VPb2I6 (space group C2/m), keeping the VSn2I6 lattice / rVV10 (remark: without LO-TO splitting) / ω_max(Γ) 180 cm-1